Ca2NpF8 (I4/mmm) by r2SCAN meta-GGA => nearest neighbours (Np–F) 2.27 Å, nearest neighbours (Ca–F) 2.36 Å
K2Er2HfSe6 (C2/m) by r²SCAN+rVV10 shifted to the HSE06 gap => refractive index at long wavelengths 2.37, electronic permittivity 5.63, refractive index at 589 nm 2.57, birefringence at long wavelengths 0.210, birefringence at 589 nm 0.316, onset of direct absorption at 1 per μm 3.16 eV
TaMoGa (I4mm) by r2SCAN meta-GGA => mean Bader charge (Ta) 0.69 e, mean Bader charge (Mo) -0.33 e, mean Bader charge (Ga) -0.36 e
Rb2GeP2 (Ibam) by r²SCAN+rVV10 => distance to the next valence band 0.49 eV
Cs2PuF6 (P-3m1) by r²SCAN+U => mean Bader charge (Cs) 0.93 e, mean Bader charge (Pu) 2.70 e, mean Bader charge (F) -0.76 e
C10H8O2 (P-1) by r²SCAN+rVV10 => hole mass (at 14° from [110]) 6.7 m_e, hole mass (at 10° from [1−10]) 12 m_e, hole mass (at 9° from the normal to the ab plane) 36 m_e
Ca3PaPu2N6 (C2/m) by r2SCAN meta-GGA => states at the Fermi level per eV per atom of its element (Ca 3d) 0.069, states at the Fermi level per eV per atom of its element (Pa 6d) 0.057, states at the Fermi level per eV per atom of its element (Pa 5f) 0.24, states at the Fermi level per eV per atom of its element (Pu 6d) 0.075, states at the Fermi level per eV per atom of its element (Pu 5f) 1.72, states at the Fermi level per eV per atom of its element (N 2p) 0.032
PbC12N4H10Br2 (P-1) by r²SCAN+rVV10 shifted to the HSE06 gap => calculated onset above band gap 0.16 eV, onset of direct absorption at 10 per μm 3.57 eV, direct absorption at 589 nm 0.00 per μm, efficiency of an ideal solar cell 0.5 μm thick by direct absorption 7.0 %
Li2SrCoO4 (I-42m) by HSE06 hybrid DFT => calculated least direct gap 2.90 eV
LaPdAl5 (P4/mmm) by r2SCAN meta-GGA => reflectance (450 nm) 61 %, reflectance (550 nm) 56 %, reflectance (633 nm) 56 %, reflectance (650 nm) 56 %
Mg15Zr (P-6m2) by r2SCAN meta-GGA => electrons per atom (filled shells, Zr 4d) 4.0, band centre from the Fermi level (filled shells, Zr 4d) -1.05 eV
CsAuGa2 (Cmcm) by HSE06 hybrid DFT => calculated band gap 0.00 eV
Au2GaAl6 (Immm) by r2SCAN meta-GGA => states at Fermi level with spin-orbit coupling 0.18 per eV per atom
KZr2(AsO4)3 (R-3c) by r2SCAN meta-GGA => volume 16.4 Å³ per atom
Ca2MgPuO6 (P21/c) by r²SCAN shifted to the HSE06 gap => refractive index at 589 nm (at 20° from c) 2.07, refractive index at 589 nm (along b) 2.12, refractive index at 589 nm (at 55° from a) 2.13
Rb2TlTeSe (P2_1/m) by r²SCAN+rVV10 => band centre from the Fermi level (filled shells, Te 5s) -10.89 eV, electrons per atom (filled shells, Te 5p) 4.6, band centre from the Fermi level (filled shells, Te 5p) -2.13 eV, electrons per atom (filled shells, Se 4p) 5.0, band centre from the Fermi level (filled shells, Se 4p) -1.67 eV